Simulation summary

| Compound | Symmetry | Case | Theory | Remark | Result | lab value |
|---|---|---|---|---|---|---|
| Zn21S20 | Cm | - | DFT (r2SCAN) | - | magnetic moment per atom 0.00 μ_B/atom | - |
| Ta4Hf4Si9As3SeS3 | P4mm, No. 99 | - | DFT (r2SCAN) | - | bulk elastic modulus 141 GPa | - |
| Zr2KN3 | P-3m1, No. 164 | - | hybrid DFT (HSE06) | - | calculated direct band gap 3.33 eV; calculated band gap with SOC 2.66 eV; density 5.16 g/cc; energy above the convex hull of competing phases -96 meV atom⁻¹ | - |
| GaBa3N3(021) surface | Cmcm, No. 63 | - | DFT (r2SCAN) | perhaps lowered by a distortion | surface energy 0.37 J/m² | - |
| Ti3C2As | P63/mmc, No. 194 | - | DFT-PBEsol | - | atomic volume 11.9 Å³ per atom | - |
| Mo3S3I | R-3, No. 148 | - | DFT (r2SCAN) | the magnetic order is undecided | largest local moment 0.13 μB; volume magnetization μ_0M 0.06 T; absolute spin polarisation at the Fermi level 28 %; magnetic energy difference ΔE = E_other − E_FM (lowest-energy other order) 0.0 meV per magnetic atom | - |
| NaCdIn2P3O12 | C2/c, No. 15 | - | r2SCAN+rVV10 | - | formation energy from the elements -2.30 eV/atom | - |
| Al2B3O8H | Pnma, No. 62 | - | DFT (r2SCAN) | - | bulk elastic modulus 42 GPa | - |
| W3Ba4O12 | R-3m, No. 166 | - | DFT (r2SCAN) | - | atomic volume 14.0 Å³ per atom | - |
| Ti15CuC6N10 | Im-3m, No. 229 | no spin | DFT (r2SCAN) | - | atomic volume 9.7 Å³ per atom | - |
| Sr2GaTaO6 | I4/m | - | DFT (r2SCAN) | - | magnetic moment per atom 0.00 μ_B/atom | - |
| hexagonal ZnS | - | - | HSE06+D3 | - | formation energy from the elements -0.96 eV/atom | ZnS (phase not stated): formation enthalpy = -206 kJ/mol (298 K) |